Relaxed structures from a DFT study of S on P's site at the In core of the 30° Shockley partial in InP (F-43m)

They can include metastable forms and reference structures, such as a clean host or a free molecule. Learned potentials proposed many of the starting structures, and made any amorphous part.

The defect in the perfect supercell (In288P287S, charge +1), relaxed in r2SCAN:
576
Lattice="21.7031 -20.4618 0 21.7031 20.4618 0 0 0 16.707" pbc="T T T"
P 21.702 -17.904 0
In 24.115 -17.052 0
P 16.881 -14.492 0
P 24.114 -14.494 0
In 19.293 -13.639 0
In 26.525 -13.643 0
P 12.058 -11.083 0
P 19.291 -11.083 0
P 26.524 -11.084 0
In 14.469 -10.229 0
In 21.702 -10.23 0
In 28.934 -10.236 0.002
P 14.469 -7.672 0
P 21.702 -7.673 0
P 28.933 -7.676 0
In 9.647 -6.82 0
In 16.88 -6.819 0
In 24.112 -6.821 0
In 31.339 -6.834 0.015
P 9.646 -4.263 0
P 16.88 -4.262 0
P 24.114 -4.263 0
P 38.575 -4.273 0.011
In 4.824 -3.411 0
In 12.057 -3.41 0
In 19.291 -3.409 0
In 26.521 -3.408 0.001
P 4.823 -0.853 0
P 12.057 -0.852 0
P 19.291 -0.852 0
P 26.523 -0.852 0
P 40.992 -0.853 0.001
In 0.004 0.001 0
In 7.235 -0.001 0
In 14.468 -0.001 0
In 21.701 0.001 0
In 28.928 0.006 0.004
In 36.181 0.013 0.015
P 7.234 2.558 0
P 14.468 2.558 0
P 21.703 2.558 0
P 28.936 2.56 0
P 36.173 2.563 0
In 9.646 3.409 0
In 16.879 3.41 0
In 24.113 3.411 0
In 31.346 3.414 0.001
In 38.587 3.416 0.002
P 9.645 5.969 0
P 16.88 5.97 0
P 24.115 5.968 0
P 31.35 5.969 0
In 12.057 6.817 0
In 19.293 6.817 0
In 26.526 6.821 0
In 33.761 6.823 0
P 12.056 9.38 0.001
P 19.294 9.376 0.001
P 26.527 9.378 0
In 14.468 10.223 -0.001
In 21.707 10.228 0
In 28.939 10.231 0
P 14.475 12.8 0.011
P 21.706 12.787 0.001
P 28.938 12.788 0
In 16.899 13.628 -0.002
In 24.119 13.64 0
P 24.113 16.198 0
In 19.298 17.055 -0.001
In 33.715 -3.378 0.078
In 20.501 -17.048 2.089
P 20.498 -14.492 2.088
P 27.73 -14.495 2.088
In 15.676 -13.638 2.089
In 22.91 -13.64 2.088
P 15.675 -11.082 2.088
P 22.908 -11.083 2.088
P 30.14 -11.087 2.089
In 10.852 -10.23 2.088
In 18.086 -10.229 2.088
In 25.319 -10.232 2.089
P 10.852 -7.673 2.088
P 18.086 -7.672 2.088
P 25.319 -7.674 2.088
P 32.55 -7.68 2.095
In 13.263 -6.82 2.088
In 20.496 -6.819 2.088
In 27.727 -6.823 2.091
In 34.955 -6.834 2.102
P 6.028 -4.264 2.088
P 13.263 -4.262 2.088
P 20.497 -4.262 2.089
P 27.735 -4.265 2.085
P 34.98 -4.273 2.088
In 8.44 -3.411 2.088
In 15.674 -3.41 2.089
In 22.907 -3.409 2.089
In 30.14 -3.408 2.094
In 37.386 -3.396 2.102
P 1.204 -0.853 2.088
P 8.44 -0.853 2.088
P 15.674 -0.852 2.088
P 22.908 -0.852 2.089
P 30.144 -0.854 2.086
P 37.383 -0.846 2.095
In 3.619 -0.001 2.088
In 10.851 -0.001 2.088
In 18.085 0 2.089
In 25.317 0.002 2.09
In 32.551 0.002 2.094
In 39.798 0.008 2.092
P 3.616 2.557 2.088
P 10.851 2.558 2.088
P 18.085 2.559 2.088
P 25.32 2.558 2.089
P 32.558 2.555 2.085
P 39.791 2.561 2.089
In 6.028 3.408 2.088
In 13.262 3.409 2.088
In 20.497 3.409 2.089
In 27.729 3.412 2.09
In 34.967 3.416 2.091
P 13.262 5.969 2.088
P 20.498 5.968 2.089
P 27.732 5.968 2.089
P 34.967 5.97 2.088
In 8.438 6.815 2.089
In 15.673 6.82 2.087
In 22.91 6.82 2.089
In 30.143 6.821 2.089
P 15.674 9.383 2.088
P 22.91 9.378 2.089
P 30.144 9.378 2.089
In 10.847 10.22 2.092
In 18.089 10.226 2.088
In 25.322 10.23 2.089
P 18.089 12.787 2.091
P 25.321 12.788 2.089
In 20.503 13.639 2.088
In 27.734 13.64 2.089
P 20.493 16.198 2.088
In 22.909 17.052 2.087
P 21.704 -17.903 4.177
In 24.116 -17.051 4.177
P 16.881 -14.491 4.177
P 24.114 -14.494 4.177
In 19.293 -13.638 4.177
In 26.525 -13.643 4.177
P 12.058 -11.083 4.177
P 19.292 -11.082 4.177
P 26.524 -11.085 4.177
In 14.469 -10.229 4.177
In 21.703 -10.23 4.177
In 28.934 -10.235 4.178
P 14.469 -7.672 4.177
P 21.703 -7.672 4.176
P 28.934 -7.676 4.178
In 9.647 -6.821 4.177
In 16.88 -6.819 4.177
In 24.113 -6.82 4.177
In 31.341 -6.824 4.183
P 9.645 -4.263 4.177
P 16.881 -4.262 4.177
P 24.118 -4.263 4.176
P 31.351 -4.266 4.176
P 38.586 -4.264 4.18
In 4.823 -3.411 4.176
In 12.057 -3.411 4.177
In 19.291 -3.409 4.177
In 26.527 -3.409 4.176
In 33.756 -3.407 4.182
P 4.822 -0.854 4.176
P 12.057 -0.853 4.177
P 19.291 -0.851 4.177
P 26.527 -0.853 4.176
P 33.764 -0.853 4.176
P 40.997 -0.851 4.178
In 0.005 0.003 4.178
In 7.235 -0.002 4.176
In 14.468 -0.001 4.177
In 21.702 0 4.178
In 28.936 0.001 4.178
In 36.173 0.009 4.183
P 7.233 2.556 4.177
P 14.468 2.558 4.176
P 21.703 2.558 4.177
P 28.939 2.557 4.176
P 36.174 2.562 4.178
In 9.645 3.407 4.177
In 16.879 3.41 4.176
In 24.114 3.411 4.178
In 31.349 3.41 4.177
In 38.586 3.416 4.178
P 9.645 5.966 4.177
P 16.879 5.97 4.176
P 24.115 5.968 4.177
P 31.351 5.965 4.176
In 12.056 6.815 4.177
In 19.292 6.819 4.177
In 26.526 6.821 4.178
In 33.761 6.823 4.177
P 12.057 9.375 4.178
P 19.292 9.378 4.177
P 26.527 9.378 4.177
In 14.467 10.225 4.178
In 21.705 10.23 4.177
In 28.939 10.23 4.177
P 14.47 12.786 4.18
P 21.703 12.788 4.177
P 28.938 12.787 4.177
In 16.882 13.64 4.178
In 24.117 13.641 4.177
P 24.112 16.198 4.176
In 19.296 17.055 4.178
In 20.5 -17.048 6.265
P 20.498 -14.492 6.265
P 27.73 -14.495 6.265
In 15.676 -13.637 6.265
In 22.909 -13.64 6.265
P 15.675 -11.082 6.265
P 22.908 -11.083 6.265
P 30.141 -11.086 6.265
In 10.852 -10.23 6.265
In 18.086 -10.228 6.265
In 25.318 -10.232 6.265
P 10.852 -7.673 6.265
P 18.086 -7.671 6.265
P 25.318 -7.674 6.265
P 32.554 -7.677 6.265
In 13.263 -6.82 6.265
In 20.497 -6.819 6.265
In 27.727 -6.822 6.265
In 34.962 -6.824 6.265
P 6.026 -4.264 6.265
P 13.263 -4.262 6.265
P 20.5 -4.261 6.265
P 27.734 -4.264 6.265
P 34.97 -4.266 6.265
In 8.439 -3.411 6.265
In 15.674 -3.41 6.265
In 22.911 -3.41 6.265
In 30.141 -3.409 6.265
In 37.38 -3.405 6.265
P 1.207 -0.853 6.265
P 8.439 -0.854 6.265
P 15.674 -0.851 6.265
P 22.91 -0.852 6.265
P 30.145 -0.854 6.265
P 37.381 -0.851 6.265
In 3.62 0 6.265
In 10.851 -0.002 6.265
In 18.084 0.001 6.265
In 25.32 0 6.265
In 32.553 0.002 6.265
In 39.794 0.006 6.265
P 3.617 2.557 6.265
P 10.851 2.556 6.265
P 18.084 2.56 6.265
P 25.322 2.557 6.265
P 32.557 2.557 6.265
P 39.791 2.56 6.265
In 6.029 3.408 6.265
In 13.262 3.407 6.265
In 20.496 3.41 6.265
In 27.732 3.41 6.265
In 34.966 3.416 6.265
P 13.262 5.966 6.265
P 20.497 5.969 6.265
P 27.733 5.966 6.265
P 34.967 5.971 6.265
In 8.438 6.816 6.265
In 15.673 6.817 6.265
In 22.909 6.82 6.265
In 30.144 6.819 6.265
P 15.675 9.378 6.265
P 22.909 9.378 6.265
P 30.145 9.376 6.265
In 10.848 10.225 6.265
In 18.087 10.229 6.265
In 25.321 10.231 6.265
P 18.086 12.788 6.265
P 25.32 12.788 6.265
In 20.5 13.641 6.265
In 27.733 13.641 6.265
P 20.498 16.198 6.265
In 22.912 17.052 6.265
In 31.341 -6.824 8.347
In 33.756 -3.407 8.348
In 36.173 0.009 8.347
P 21.704 -17.903 8.353
In 24.116 -17.051 8.353
P 16.881 -14.491 8.353
P 24.114 -14.494 8.354
In 19.293 -13.638 8.353
In 26.525 -13.643 8.353
P 12.058 -11.083 8.354
P 19.292 -11.082 8.354
P 26.524 -11.085 8.353
In 14.469 -10.229 8.354
In 21.703 -10.23 8.354
In 28.934 -10.235 8.352
P 14.469 -7.672 8.354
P 21.703 -7.672 8.354
P 28.934 -7.676 8.353
In 9.647 -6.821 8.353
In 16.88 -6.819 8.353
In 24.113 -6.82 8.353
P 9.645 -4.263 8.353
P 16.881 -4.262 8.353
P 24.117 -4.263 8.354
P 31.351 -4.266 8.354
P 38.586 -4.264 8.351
In 4.823 -3.411 8.354
In 12.057 -3.411 8.354
In 19.292 -3.409 8.353
In 26.527 -3.41 8.354
P 4.822 -0.854 8.354
P 12.057 -0.853 8.354
P 19.291 -0.851 8.353
P 26.527 -0.853 8.354
P 33.764 -0.853 8.354
P 40.997 -0.851 8.352
In 0.005 0.003 8.353
In 7.235 -0.002 8.354
In 14.468 0 8.354
In 21.702 0 8.353
In 28.936 0.001 8.353
P 7.233 2.556 8.354
P 14.468 2.558 8.354
P 21.703 2.558 8.353
P 28.939 2.557 8.354
P 36.174 2.562 8.353
In 9.645 3.407 8.354
In 16.879 3.411 8.354
In 24.114 3.411 8.353
In 31.349 3.409 8.354
In 38.586 3.416 8.352
P 9.645 5.966 8.353
P 16.879 5.971 8.355
P 24.115 5.968 8.353
P 31.351 5.965 8.354
In 12.056 6.815 8.353
In 19.292 6.819 8.354
In 26.526 6.821 8.353
In 33.761 6.823 8.353
P 12.057 9.375 8.352
P 19.292 9.378 8.353
P 26.527 9.378 8.353
In 14.467 10.225 8.352
In 21.705 10.23 8.354
In 28.939 10.23 8.353
P 14.47 12.786 8.351
P 21.703 12.788 8.353
P 28.938 12.788 8.353
In 16.882 13.64 8.352
In 24.117 13.641 8.354
P 24.112 16.198 8.355
In 19.296 17.055 8.352
In 20.501 -17.048 10.441
P 20.498 -14.492 10.442
P 27.73 -14.496 10.442
In 15.676 -13.638 10.441
In 22.91 -13.64 10.442
P 15.675 -11.082 10.442
P 22.908 -11.083 10.442
P 30.14 -11.087 10.441
In 10.852 -10.23 10.442
In 18.086 -10.229 10.442
In 25.319 -10.232 10.441
P 10.852 -7.673 10.442
P 18.086 -7.672 10.442
P 25.319 -7.674 10.442
P 32.55 -7.681 10.435
In 13.263 -6.82 10.442
In 20.496 -6.819 10.442
In 27.727 -6.823 10.439
In 34.955 -6.834 10.428
P 6.028 -4.264 10.442
P 13.263 -4.262 10.442
P 20.497 -4.262 10.442
P 27.735 -4.265 10.445
P 34.98 -4.273 10.442
In 8.44 -3.411 10.442
In 15.674 -3.41 10.442
In 22.907 -3.409 10.441
In 30.14 -3.408 10.437
In 37.386 -3.396 10.428
P 1.204 -0.853 10.442
P 8.44 -0.853 10.442
P 15.674 -0.852 10.442
P 22.908 -0.852 10.441
P 30.145 -0.853 10.445
P 37.383 -0.846 10.435
In 3.618 -0.001 10.442
In 10.851 -0.001 10.442
In 18.085 0 10.442
In 25.317 0.002 10.44
In 32.552 0.002 10.437
In 39.798 0.008 10.438
P 3.616 2.557 10.442
P 10.851 2.558 10.442
P 18.085 2.559 10.442
P 25.32 2.558 10.441
P 32.558 2.555 10.445
P 39.791 2.561 10.441
In 6.028 3.408 10.442
In 13.262 3.409 10.442
In 20.497 3.409 10.441
In 27.729 3.412 10.44
In 34.967 3.416 10.439
P 13.262 5.969 10.442
P 20.498 5.968 10.441
P 27.732 5.968 10.441
P 34.967 5.97 10.442
In 8.438 6.815 10.441
In 15.673 6.82 10.444
In 22.91 6.819 10.441
In 30.143 6.821 10.441
P 15.674 9.383 10.443
P 22.91 9.378 10.441
P 30.144 9.378 10.442
In 10.847 10.219 10.438
In 18.089 10.226 10.442
In 25.322 10.23 10.441
P 18.088 12.787 10.439
P 25.321 12.788 10.441
In 20.503 13.639 10.442
In 27.734 13.64 10.442
P 20.493 16.198 10.443
In 22.909 17.052 10.443
P 21.702 -17.904 12.53
In 24.116 -17.052 12.53
P 16.88 -14.492 12.53
P 24.114 -14.494 12.53
In 19.293 -13.639 12.53
In 26.525 -13.643 12.53
P 12.058 -11.083 12.53
P 19.291 -11.083 12.53
P 26.524 -11.085 12.53
In 14.469 -10.229 12.53
In 21.702 -10.23 12.53
In 28.934 -10.236 12.528
P 14.469 -7.672 12.53
P 21.702 -7.673 12.53
P 28.933 -7.676 12.53
In 9.647 -6.82 12.53
In 16.88 -6.819 12.53
In 24.112 -6.821 12.53
In 31.339 -6.835 12.515
P 9.646 -4.263 12.53
P 16.88 -4.262 12.53
P 24.114 -4.263 12.53
P 31.344 -4.274 12.543
P 38.574 -4.273 12.519
In 4.824 -3.411 12.53
In 12.057 -3.41 12.53
In 19.291 -3.409 12.53
In 26.521 -3.408 12.529
In 33.714 -3.379 12.451
P 4.823 -0.853 12.53
P 12.057 -0.853 12.53
P 19.291 -0.851 12.53
P 26.523 -0.852 12.53
P 40.992 -0.853 12.53
P 33.768 -0.845 12.543
In 0.003 0.001 12.531
In 7.235 -0.001 12.53
In 14.468 -0.001 12.53
In 21.701 0.001 12.53
In 28.928 0.006 12.526
In 36.181 0.013 12.515
P 7.234 2.558 12.53
P 14.468 2.558 12.53
P 21.703 2.558 12.53
P 28.936 2.56 12.53
P 36.173 2.562 12.53
In 9.646 3.409 12.53
In 16.879 3.41 12.53
In 24.113 3.411 12.53
In 31.346 3.414 12.529
In 38.587 3.415 12.528
P 9.645 5.969 12.53
P 16.88 5.97 12.53
P 24.115 5.968 12.53
P 31.35 5.969 12.53
In 12.057 6.817 12.531
In 19.293 6.817 12.53
In 26.526 6.821 12.53
In 33.761 6.823 12.53
P 12.056 9.38 12.53
P 19.294 9.376 12.529
P 26.527 9.378 12.53
In 14.468 10.224 12.531
In 21.707 10.228 12.53
In 28.939 10.231 12.53
P 14.475 12.801 12.52
P 21.706 12.787 12.529
P 28.938 12.788 12.53
In 16.898 13.629 12.532
In 24.119 13.64 12.53
P 24.113 16.198 12.53
In 19.298 17.055 12.531
In 20.498 -17.052 14.619
P 20.496 -14.495 14.619
P 27.733 -14.492 14.619
In 15.675 -13.638 14.619
In 22.908 -13.642 14.619
P 15.674 -11.082 14.619
P 22.907 -11.084 14.619
P 30.143 -11.08 14.619
In 10.852 -10.23 14.619
In 18.086 -10.229 14.619
In 25.318 -10.233 14.619
P 10.852 -7.673 14.619
P 18.085 -7.672 14.619
P 25.319 -7.674 14.619
P 32.541 -7.662 14.619
In 34.965 -6.917 14.619
In 13.263 -6.82 14.619
In 20.496 -6.82 14.619
In 27.727 -6.823 14.618
P 6.028 -4.264 14.619
P 13.263 -4.262 14.619
P 20.497 -4.262 14.619
P 27.727 -4.264 14.618
S 34.966 -4.262 14.618
In 8.441 -3.411 14.619
In 15.674 -3.41 14.619
In 22.907 -3.409 14.619
In 30.125 -3.397 14.619
In 37.467 -3.378 14.618
P 1.206 -0.853 14.619
P 8.44 -0.853 14.619
P 15.674 -0.852 14.619
P 22.907 -0.852 14.619
P 30.135 -0.847 14.619
P 37.363 -0.844 14.619
In 3.62 0.001 14.619
In 10.852 -0.001 14.619
In 18.085 0 14.619
In 25.316 0.002 14.619
In 32.536 0.012 14.619
In 39.796 0.003 14.619
P 3.618 2.558 14.619
P 10.851 2.558 14.619
P 18.085 2.559 14.619
P 25.319 2.558 14.619
P 32.555 2.562 14.619
P 39.785 2.556 14.619
In 6.03 3.41 14.619
In 13.263 3.408 14.619
In 20.497 3.409 14.619
In 27.729 3.413 14.619
In 34.966 3.415 14.619
P 13.263 5.969 14.619
P 20.498 5.968 14.619
P 27.732 5.969 14.619
P 34.967 5.969 14.619
In 8.441 6.82 14.619
In 15.674 6.817 14.619
In 22.91 6.819 14.619
In 30.143 6.822 14.619
P 15.676 9.381 14.619
P 22.911 9.377 14.619
P 30.144 9.378 14.619
In 10.851 10.223 14.619
In 18.092 10.221 14.619
In 25.323 10.23 14.619
P 18.095 12.782 14.619
P 25.322 12.788 14.619
In 20.509 13.639 14.619
In 27.734 13.641 14.619
P 20.495 16.197 14.619
In 22.912 17.053 14.619
P 31.344 -4.273 16.694
P 33.769 -0.845 16.694
